Calculated properties

formula, space group, system, functional, remark, VBM depth below vacuum [eV]
(201̄)-oriented TlPb₂F₇ surface, C2/m, -, r2SCAN+rVV10, -, 7.04
Li2Ce4N4S3, R-3m, (0001) surface, r2SCAN+rVV10, -, 3.96
(010)-oriented ScOF surface, Pca2₁, -, r²SCAN, -, 7.47
(011)-oriented Na₂PtO₂ surface, Immm, -, r²SCAN, -, 2.23
(0001)-oriented K₄TeI₂ surface, P3̄m1, -, r2SCAN+rVV10, -, 5.48
(001)-oriented tetragonal BiOI surface, -, -, r2SCAN+rVV10, -, 6.60
DyThAsS2, Pnma, (100) surface, r²SCAN, 4f levels left out, 5.34
(001)-oriented LuTeI surface, Pmmn, -, r2SCAN+rVV10, -, 5.65